Calculated properties

CdI (space group #164) | r²SCAN+rVV10 | ρ: 5.36 g/cm^3 | E$_{coh}$: 1.87 eV atom⁻¹
tripotassium nitride (space group #123) | r²SCAN+rVV10 | maximum local magnetic moment: 0.99 μ_B | magnetization: 0.00 T | spin polarization ratio at the Fermi energy (absolute value): 0.0 % | min(E$_{non}$-FM) − E$_{FM}$: -63 meV per magnetic atom
SnTa$_4$Te$_4$ (space group #124) | r²SCAN+rVV10 | ρ: 8.06 g/cm^3 | E$_{compound}$ − E$_{competing}$ phases: 242 meV/atom | E$_{coh}$: 5.29 eV atom⁻¹ | N(E$_F$): 0.13 per eV per atom
lithium metatitanate (space group #129) | HSE06 | calculated E$_{gap}$: 3.84 eV
Mn2CrO6 (space group P1), element: Li | r²SCAN+U | mean binding energy of lithium atoms occupying interstitial voids: 3.85 eV atom⁻¹ | average lithium insertion voltage: 3.85 V | volume increase of the Li-filled structure relative to the unfilled host: 3.4 % | lithium uptake in atoms per formula unit: 0.5 | ΔE vs. competing phases (Li-filled host): 26 meV/atom
B$_2$BaF$_2$O$_3$ (space group #157) | r2SCAN | shear modulus: 65 GPa | modulus of elasticity in tension: 158 GPa
CaHf$_4$Lu$_2$N$_4$S$_6$ (space group #6), no spin | HSE06 | cell volume per atom: 17.9 Å3/atom
Pt$_2$Rb$_3$S$_{10}$Sc$_3$ (space group #8) | HSE06 | calculated direct band gap: 2.26 eV